crystal & space group & system & functional & remark & result \\
\hline
hafnium(III) nitride & Fm-3m & substrate-free layer, 0.9 nm thick, parallel to the (100) plane, 4 atomic layers & RPBE on rescaled r2SCAN geometries & not checked against measurements & excess energy over the bulk crystal (0 K) 0.218 eV/atom; excess energy per nominal surface area (0 K) 1.35 J/m² \\
HF-assisted hydrolysis of the Ge–F bond of [GeF4-F]⁻ in aqueous solution & - & 3 further explicit waters, etchant at 1 mol/L, associative path & ωB97M-V/C-PCM//B3LYP-D4 & this method missed its lab check; the change with temperature is unreliable & log10 of the Eyring rate per bond in s⁻¹ (80 °C, 1 mol/L of etchant) 3.2 \\
Ga vacancy near the interface of SiO2 on the polar faces of Al0.25Ga0.75N & - & 3.2 Å into the Al0.25Ga0.75N from interface 1, the metal face, (0001), of Al0.25Ga0.75N against SiO2, at a site bonded to 4 N & r²SCAN & one site in one model; not converged with the cell's size; the same calculation in HSE06 missed its lab check & effective correlation energy U (charge -2) 0.74 eV \\
Si(111), with one OH on each top Si atom & - & reaction O-H* + InMe3 → O-InMe2* + CH4 (first ligand exchange), 1.15 nm² cell & HSE06-D3(BJ)//r2SCAN+rVV10 with a ωB97M-V cluster correction & not checked against measurements & adsorption energy before reaction (negative if bound) -0.85 eV; reaction energy (from the separated reactants to the separated products) -1.59 eV; reaction energy (from the separated reactants to the adsorbed products, before desorption) -1.76 eV; desorption energy of the gaseous product 0.18 eV \\
amorphous In-Ga-Zn oxide (In:Ga:Zn = 4:1:1) & - & O atom (neighbours In at 2.09 Å (which has 6 O), In at 2.16 Å (5 O), In at 2.18 Å (5 O), In at 2.26 Å (7 O)), defect-free, quenched sample 7, rearranged to a lower form, 1 eV broadening, energy scale calibrated to ZnO's measured peak & r2SCAN with a full core hole & not checked against measurements; a learned potential made the glass & peak cross-section of the O K-edge absorption (1st of 2 peaks) 0.90 Mb; peak cross-section of the O K-edge absorption (2nd of 2 peaks) 1.17 Mb \\
disilicon dinitride oxide & Cmc21 & F(O), net spin 0 μB at charge +1 and 1 μB at charge 0 & r²SCAN & one charge is never the lowest (negative U); one vibration describes it poorly; such values missed their lab check & Huang Rhys factor (charge +1, from the geometry of charge 0) 47; effective phonon energy (charge +1, along the +1/0 configuration coordinate) 51 meV; effective phonon energy (charge 0, along the +1/0 configuration coordinate) 39 meV; emission width at 0 K (hole capture at charge 0) 0.60 eV \\
alpha-Al2O3 & R-3c & interstitial Co, charge +1, spin 1, about S6 symmetry, nucleus: Co with 6 O at 2.05 Å and 2 Al at 2.18 Å, part of the defect and with the most spin & HSE06 & not checked against measurements & quadrupole coupling eQVzz/h of ⁵⁹Co 13.1 MHz; field-gradient asymmetry η 0.00 \\
a-In–Ga–Zn–O with cation ratio In:Ga:Zn = 5:1:6 & - & O atom (bonded to 1 Ga and 2 Zn; 3.67 Å from the defect) at interstitial H (charge +1; as a hydroxyl; nearest metals Zn at 2.4 Å, Ga at 2.5 Å, In at 2.7 Å, In at 2.7 Å and In at 3.0 Å) & r²SCAN & such values missed their lab check; a learned potential made the glass; includes a lasting rearrangement of the glass & quadrupole coupling C_Q of ¹⁷O 3.56 MHz; field-gradient asymmetry η 0.67 \\
interstitial Ni in amorphous AlN & - & charge 0, mean over cells' lowest sites & r²SCAN & this method missed its lab check; a learned potential made the glass & distance from Ni to its nearest atom 1.82 Å \\
gallium mononitride & - & nearest-neighbor Li(Ga)–Sc(Ga) pair, charge -1, spin 1/2, about C1 symmetry, nucleus: N with 4 Ga at 1.95 to 1.96 Å, 2.99 Å from the atom with the most spin & HSE06 & - & net p spin on the atom (in its PAW sphere) 0.033 electrons \\
acetic acid adsorbed on AlN(0001), with three F for every four top Al atoms & - & coverage 1.00 per nm², intact & ωB97M-V//r2SCAN+rVV10 & not checked against measurements; the slab has an unscreened polarization field; a bond of the surface opens & adsorption energy (negative if bound) -2.95 eV \\
pristine (010) face of beta-Ga2O3 & - & band of the symmetric N-C stretch of CH3 bonded to N (one mode per cell) at the reacting site after the step SiMe3(NMe2) → SiMe3* + NMe2*, 1.4 nm² cell & PBEsol & the product may have lower forms & mean length of the stretching bonds 1.483 Å \\